First-principles data

Compound & Space group & Case & Theory & Remark & Result \\
\hline
CrTaS4 & P-6m2 & at 1 GPa & LDA (VWN) & - & density of states N(E) averaged over approximately E$_F$ ± 0.2 eV 0.437 states/eV per atom \\
2H-niobium(IV) selenide & - & ε$_{biax}$ = +1% in the (0001) plane & optB88-vdW & - & density of states N(E) averaged over approximately E$_F$ ± 0.2 eV 0.948 states/eV per atom \\
trigonal Rh$_3$Mo$_2$ & P$\bar{3}$m1, no. 164 & - & PW91 & - & density of states N(E) averaged over approximately E$_F$ ± 0.2 eV 1.349 states/eV per atom \\
YRe2SiC & Cmcm & +2% biaxial strain in the (001) plane & GGA-PBE & - & density of states N(E) averaged over approximately E$_F$ ± 0.2 eV 0.479 states/eV per atom; E(ε) − E(0) 10.99 meV/atom; average in-plane stress (σ$_{xx}$ + σ$_{yy}$)/2 (tensile > 0) 5.435 GPa \\
MnFe2Ni5 & C222 & +1% biaxial strain in the (001) plane & GGA-PBEsol & - & density of states N(E) averaged over approximately E$_F$ ± 0.2 eV 0.931 states/eV per atom; spin polarization near E$_F$ -43.12 %; maximum spin magnetic moment on a single atom 2.980 μB; E(ε) − E(0) 2.548 meV/atom; average in-plane stress (σ$_{xx}$ + σ$_{yy}$)/2 (tensile > 0) 3.712 GPa \\
delta2-molybdenum mononitride & - & ε$_{biax}$ = +1.5% in the (0001) plane & GGA-PBE & - & density of states N(E) averaged over approximately E$_F$ ± 0.2 eV 0.494 states/eV per atom; mean carrier speed at the Fermi energy 6.662 10⁵ m/s; E(ε) − E(0) 8.939 meV/atom; average in-plane stress (σ$_{xx}$ + σ$_{yy}$)/2 (tensile > 0) 9.137 GPa \\
tetragonal TaBiPb$_2$O$_6$ & P4/mmm, no. 123 & at p = 3 GPa & GGA-PBEsol & - & density of states N(E) averaged over approximately E$_F$ ± 0.2 eV 0.173 states/eV per atom \\
RuFe & Cm & +1% biaxial strain in the (001) plane & r²SCAN & doubtful & density of states N(E) averaged over approximately E$_F$ ± 0.2 eV 1.418 states/eV per atom \\
rhombohedral cobalt monoaluminide (CoAl) & R$\bar{3}$m, no. 166 & +1.5% uniaxial strain parallel to [11$\bar{2}$0] & GGA-PBEsol & - & density of states N(E) averaged over approximately E$_F$ ± 0.2 eV 0.876 states/eV per atom; mean carrier speed at the Fermi energy 3.505 10⁵ m/s; spin polarization near E$_F$ -28.81 %; maximum spin magnetic moment on a single atom 0.651 μB; E(ε) − E(0) 0.733 meV/atom; uniaxial stress (+ tensile, − compressive) 1.407 GPa \\
rhombohedral VTiC$_2$ & R$\bar{3}$m, no. 166 & - & GGA-PBEsol & - & density of states N(E) averaged over approximately E$_F$ ± 0.2 eV 0.424 states/eV per atom; mean carrier speed at the Fermi energy 4.024 10⁵ m/s \\
CuBiTe2 & R-3m & - & WC & - & density of states N(E) averaged over approximately E$_F$ ± 0.2 eV 0.324 states/eV per atom; mean carrier speed at the Fermi energy 6.571 10⁵ m/s \\
rhombohedral PdCoMn$_2$Sb$_2$ & R3m, no. 160 & - & GGA-PBEsol & - & density of states N(E) averaged over approximately E$_F$ ± 0.2 eV 0.469 states/eV per atom; spin polarization near E$_F$ 42.47 %; maximum spin magnetic moment on a single atom 3.635 μB \\
Ni3Zn3Ge2 & Pm & +1.5% biaxial strain in the (001) plane, other dimensions held & GGA-PBEsol & - & density of states N(E) averaged over approximately E$_F$ ± 0.2 eV 0.403 states/eV per atom; E(ε) − E(0) 5.154 meV/atom; average in-plane stress (σ$_{xx}$ + σ$_{yy}$)/2 (tensile > 0) 4.274 GPa \\
cubic AlRhLi$_2$ & F$\bar{4}$3m, no. 216 & - & r²SCAN & - & density of states N(E) averaged over approximately E$_F$ ± 0.2 eV 0.314 states/eV per atom; mean carrier speed at the Fermi energy 8.282 10⁵ m/s \\
monoclinic ordered Ge$_{0.5}$SiSn$_{0.5}$C & Cm, no. 8 & - & GGA-PBE & - & density of states N(E) averaged over approximately E$_F$ ± 0.2 eV 0.098 states/eV per atom \\
LuNi5 & P6/mmm & -1% uniaxial strain along [1-100] & GGA-PBE & - & density of states N(E) averaged over approximately E$_F$ ± 0.2 eV 1.019 states/eV per atom; spin polarization near E$_F$ -33.08 %; maximum spin magnetic moment on a single atom 0.371 μB; E(ε) − E(0) 0.801 meV/atom; uniaxial stress (+ tensile, − compressive) -1.951 GPa \\
tetragonal VBiO$_3$ & P4mm, no. 99 & - & GGA-PBEsol & - & density of states N(E) averaged over approximately E$_F$ ± 0.2 eV 0.450 states/eV per atom; spin polarization near E$_F$ 83.23 %; maximum spin magnetic moment on a single atom 1.609 μB \\
rhombohedral GaInNAs & R3m, no. 160 & - & GGA-PBEsol & doubtful & density of states N(E) averaged over approximately E$_F$ ± 0.2 eV 0.320 states/eV per atom; mean carrier speed at the Fermi energy 3.707 10⁵ m/s \\
trigonal WSnS$_3$Se & P3m1, no. 156 & - & r2SCAN+rVV10 & - & density of states N(E) averaged over approximately E$_F$ ± 0.2 eV 0.196 states/eV per atom \\
cubic WTi & Pm$\bar{3}$m, no. 221 & - & GGA-PBE & - & density of states N(E) averaged over approximately E$_F$ ± 0.2 eV 1.677 states/eV per atom; mean carrier speed at the Fermi energy 4.443 10⁵ m/s \\
orthorhombic Ni$_4$Co$_2$FeMn & Pmm2, no. 25 & +2% uniaxial strain parallel to [100] & LDA & - & density of states N(E) averaged over approximately E$_F$ ± 0.2 eV 1.135 states/eV per atom; spin polarization near E$_F$ -8.36 %; maximum spin magnetic moment on a single atom 2.797 μB \\
AlB2-type yttrium disilicide & - & - & GGA-PBEsol & - & density of states N(E) averaged over approximately E$_F$ ± 0.2 eV 0.599 states/eV per atom; mean carrier speed at the Fermi energy 6.757 10⁵ m/s; directionally averaged bare plasma frequency 6.853 eV; intraband plasma frequency ω$_p$ (E ∥ ab) 7.445 eV; ω$_p$ ∥ c 5.480 eV; bulk resistivity × MFP, directional mean 7.804 10⁻¹⁶ Ω m² \\
Ge2ScGaSe5 & #156 & - & rSCAN & doubtful & density of states N(E) averaged over approximately E$_F$ ± 0.2 eV 0.075 states/eV per atom \\
hcp elemental potassium & P6$_3$/mmc, no. 194 & - & TPSS & - & density of states N(E) averaged over approximately E$_F$ ± 0.2 eV 0.741 states/eV per atom; mean carrier speed at the Fermi energy 7.916 10⁵ m/s \\